Computed values

According to DFT-PBE, TaNbN2 [Imm2] (remark: doubtful: it includes the strain energy of another functional's geometry) has a formation energy per atom of -1.4 eV atom⁻¹.
According to DFT-PBEsol, IrPtSi2 [No. 11] has a formation energy per atom of -0.8 eV atom⁻¹.
According to DFT-r2SCAN, dinickel boride (Ni2B) [No. 140] has a formation energy per atom of -0.3 eV atom⁻¹. In the lab, it shows a formation enthalpy of -63.8 kJ/mol (tetragonal, 298 K).
According to RPBE, TaW [Cmmm] (remark: doubtful: it includes the strain energy of another functional's geometry) has a formation energy per atom of 0.0 eV atom⁻¹.